Calculated properties

Formula	System	Theory	Remark	Result
aqueous cleavage of the Si-O bond of Si(OH)2-O in the ring Si(OH)2O(SiH2O)3 (a cluster model of SiO2) by water	associative mechanism, in pure water, 3 extra water molecules treated explicitly	LC-ωPBE-D3(BJ)/SMD//B3LYP-D4	this method missed its lab check	Gibbs free energy of the reactant complex relative to the separated reactants at 25 °C 13.8 kJ mol⁻¹; G(TS1) − G(separated reactants) for Si–O formation at 25 °C 55.0 kJ mol⁻¹; ΔG for forming the first intermediate, an adduct, from the separate reactants at 25 °C 53.3 kJ mol⁻¹; second-intermediate free energy referenced to the free reactants (adduct, 25 °C) 84.0 kJ mol⁻¹; product-complex free energy at 25 °C, referenced to the free reactants 25.4 kJ mol⁻¹
Si–N hydrolysis (cluster: Si(CH3)2(NH2)-NHSiH3, model for: SiCN, reagent and solvent: water)	in neat water with 3 additional explicit waters, direct route without adduct formation	r²SCAN-D4/SMD//B3LYP-D4	this method missed its lab check	Gibbs free energy of the reactant complex relative to the separated reactants at 25 °C 12.3 kJ mol⁻¹; free energy of activation (ΔG‡) measured from the separate reactants for Si-N bond rupture accompanied by Si-O bond formation and hydrogen transfer at 25 °C 110.3 kJ mol⁻¹; product-complex free energy at 25 °C, referenced to the free reactants -23.1 kJ mol⁻¹
oxidative attack of aqueous HO2⁻ on the Ge–Si bond of the GeH2(SiH3)–SiH3 cluster model of SiGe	1 M etchant, +3 explicit H2O, multi-step oxidation	r²SCAN-D4/SMD//B3LYP-D4	this method missed its lab check	Gibbs free energy of the reactant complex relative to the separated reactants at 25 °C 16.3 kJ mol⁻¹; G(TS1) − G(separated reactants) for Si–O formation at 25 °C 34.1 kJ mol⁻¹; Gibbs energy of the uncleaved intermediate referenced to infinitely separated reactants at 25 °C 10.7 kJ mol⁻¹; Gibbs energy of the second transition state relative to the separated reactants (Ge-O forms, Ge-Si breaks and O-O breaks, 25 °C) 14.0 kJ/mol; product-complex free energy at 25 °C, referenced to the free reactants -412.1 kJ mol⁻¹
cleavage of the Al–O bond by aqueous OH⁻ in the Al(OH)F(H2O)-OAl(OH)2(H2O) cluster model of Al2O3	extra explicit H2O: 3, etchant: 1 mol/L, reaction type: hydrolysis	ωB97M-V/C-PCM//B3LYP-D4	this method missed its lab check; includes the metal's uptake of water; the metal may hold too few waters; forms with a further bridge, which can be much lower, were left out	Gibbs free energy of the reactant complex relative to the separated reactants at 25 °C -88.8 kJ mol⁻¹; Gibbs energy of activation Δ‡G from separated reactants (aluminum–oxygen bond cleavage, T = 25 °C) -59.7 kJ mol⁻¹; product-complex free energy at 25 °C, referenced to the free reactants -74.0 kJ mol⁻¹
wet-etch step in which HCl in water breaks the Si-O bond of the SiO2 cluster model Si(OSiH3)(OH)2-OSiH3	explicit solvation by 3 extra waters, 1 molar etchant in preassociated form, associative channel	LC-ωPBE-D3(BJ)/SMD//B3LYP-D4	this method missed its lab check	Gibbs free energy of the reactant complex relative to the separated reactants at 25 °C 13.3 kJ mol⁻¹; free energy of the adduct intermediate relative to the isolated reactants at 25 °C 80.1 kJ mol⁻¹; relative free energy of TS2 at 25 °C (Si-O cleavage, separated reactants taken as zero) 89.2 kJ mol⁻¹; product-complex free energy at 25 °C, referenced to the free reactants 60.0 kJ mol⁻¹
aqueous-phase oxidation of GaCl2(H2O)-SbH2 (a model cluster for GaSb) with Br2 at the Ga-Sb bond	1 M etchant, +3 explicit H2O, multi-step oxidation	ωB97M-V/C-PCM//B3LYP-D4	this method missed its lab check; includes the metal's uptake of water; the metal may hold too few waters	Gibbs free energy of the reactant complex relative to the separated reactants at 25 °C 34.9 kJ mol⁻¹; Gibbs energy of the first intermediate relative to the separated reactants (with the bond whole and no new group other than water on the metal after the oxidant has split, 25 °C) -119.4 kJ/mol; Gibbs energy of the second intermediate relative to the separated reactants (with the bond whole and no new group other than water on the metal after the oxidant has split, 25 °C) -167.0 kJ/mol; ΔG(TS3, Ga–Sb cleavage) vs. separated reactants at 25 °C -162.3 kJ mol⁻¹; product-complex free energy at 25 °C, referenced to the free reactants -243.8 kJ mol⁻¹
aqueous cleavage of the Si-Si bond of Si(BH3⁻)(SiH3)(OH)-SiH3 (a cluster model of silicon with boron) by F⁻	3 extra explicit H2O, [etchant] = 1 M, direct route, no adduct	ωB97M-V/C-PCM//B3LYP-D4	this method missed its lab check; continuum solvation is poor at so high a charge	Gibbs free energy of the reactant complex relative to the separated reactants at 25 °C 26.7 kJ mol⁻¹; Gibbs energy at 25 °C of transition state 1 (Si–F formation with Si–Si scission) with respect to the infinitely separated reactants 76.7 kJ mol⁻¹; G_rel of the intermediate after bond scission and attachment of a new group to the center (25 °C, reference: separated reactants) 39.6 kJ mol⁻¹; Gibbs free energy of the second transition state (H transfer) relative to the separated reactants at 25 °C 52.3 kJ mol⁻¹; product-complex free energy at 25 °C, referenced to the free reactants -36.9 kJ mol⁻¹
rupture of the silicon–carbon bond of the low-k organosilicate model compound Si(OSiH3)2(OH)-CH3 by the HF2⁻ anion in an aqueous medium	3 additional explicit water molecules, 1 M etchant, associative mechanism	ωB97M-V/SMD//B3LYP-D4	this method missed its lab check	Gibbs free energy of the reactant complex relative to the separated reactants at 25 °C 24.3 kJ mol⁻¹; ΔG‡(TS1) vs. separated reactants (Si–F formation + H transfer, 25 °C) 78.7 kJ mol⁻¹; free energy of the adduct intermediate relative to the isolated reactants at 25 °C 51.3 kJ mol⁻¹; G(TS2) − ΣG(isolated reactants) for Si–C bond breaking with H transfer at 25 °C 158.8 kJ mol⁻¹; product-complex free energy at 25 °C, referenced to the free reactants -77.4 kJ mol⁻¹
cleavage of the Si–H bond in SiH(SiH3)2-H (Si cluster model) by aqueous OH⁻	3 additional explicit water molecules, 1 M etchant, associative mechanism	ωB97M-V/C-PCM//B3LYP-D4	this method missed its lab check	Gibbs free energy of the reactant complex relative to the separated reactants at 25 °C 36.9 kJ mol⁻¹; G(TS1) − G(separated reactants) for Si–O formation at 25 °C 38.6 kJ mol⁻¹; ΔG for forming the first intermediate, an adduct, from the separate reactants at 25 °C 27.2 kJ mol⁻¹; relative free energy of TS2 at 25 °C (Si-H cleavage, separated reactants taken as zero) 65.9 kJ mol⁻¹; Gibbs free energy change at 25 °C from the separated reactants to the second intermediate, with the bond broken and a new group bonded to the central atom 58.3 kJ mol⁻¹; product-complex free energy at 25 °C, referenced to the free reactants -59.0 kJ mol⁻¹
the aqueous cleavage of the Si-C bond of Si(OH)3-CH=CH2 (a cluster model of a low-k film, as made or after a plasma) by HF2⁻	3 further explicit waters, etchant at 1 mol/L, associative path	r²SCAN-D4/SMD//B3LYP-D4	this method missed its lab check	Gibbs free energy of the reactant complex relative to the separated reactants at 25 °C 1.0 kJ mol⁻¹; G(TS1) − G(separated reactants) for Si–F formation at 25 °C 49.3 kJ mol⁻¹; free energy of the adduct intermediate relative to the isolated reactants at 25 °C 26.7 kJ mol⁻¹; G(TS2) − ΣG(isolated reactants) for Si–C bond breaking with H transfer at 25 °C 99.1 kJ mol⁻¹; product-complex free energy at 25 °C, referenced to the free reactants -103.0 kJ mol⁻¹
Si-Cl bond cleavage in Si(SiH3)3-Cl (cluster model of halogen-etched Si) by aqueous OH⁻	3 extra explicit H2O, [etchant] = 1 M, direct route, no adduct	DLPNO-CCSD(T)/CBS//B3LYP-D4 plus ωB97M-V/SMD solvation	this method missed its lab check	Gibbs free energy of the reactant complex relative to the separated reactants at 25 °C 49.0 kJ mol⁻¹; product-complex free energy at 25 °C, referenced to the free reactants -70.9 kJ mol⁻¹
SiH2F-H + CH3CO3H reaction (Si–H oxidation, aqueous)	1 M etchant, +3 explicit H2O, multi-step oxidation	PBE0-D3(BJ)/SMD//B3LYP-D4	this method missed its lab check	Gibbs free energy of the reactant complex relative to the separated reactants at 25 °C 21.3 kJ mol⁻¹; ΔG‡(TS1) vs. separated reactants (Si–O formation + H transfer, 25 °C) 34.5 kJ mol⁻¹; free energy of the adduct intermediate relative to the isolated reactants at 25 °C 31.9 kJ mol⁻¹; free energy of the second transition state (H–O bond forming, Si–H and O–O bonds breaking, hydrogen transfer) with respect to the isolated reactants at 25 °C 71.5 kJ mol⁻¹; product-complex free energy at 25 °C, referenced to the free reactants -424.9 kJ mol⁻¹